Calculated properties

| Crystal | Symmetry | System | Method | Remark | Result |
|---|---|---|---|---|---|
| amorphous phase of Co35W65 | - | melt-quenched, ferromagnetic initial moments | DFT (PBEsol) | not fully relaxed; a learned potential made the glass | rough share of the projected density of states at the Fermi level (on Co) 48 %; rough share of the projected density of states at the Fermi level (on W) 52 % |
| Al | Fm-3m, #225 | random distribution of Mg on the Al sublattice, c = 12.0/100 per lattice site | r²SCAN on PBEsol geometries | - | rough share of the projected density of states at the Fermi level (on Al) 91 %; rough share of the projected density of states at the Fermi level (on Mg) 9 % |
| W | Im-3m, #229 | random distribution of Br on the W sublattice, c = 3.0/100 per lattice site | r²SCAN on PBEsol geometries | - | rough share of the projected density of states at the Fermi level (on W) 99 %; rough share of the projected density of states at the Fermi level (on Br) 1 % |
| Ni3Al | Pm-3m, #221 | random distribution of Al on the Ni sublattice, starting from ferromagnetic order, with defects on 16% of nickel positions, or 12.0 out of 100 sites in the crystal | DFT (PBEsol) | any ferromagnetism of this host is weak, and may not be real | rough share of the projected density of states at the Fermi level (on Al) 5 %; rough share of the projected density of states at the Fermi level (on Ni) 95 % |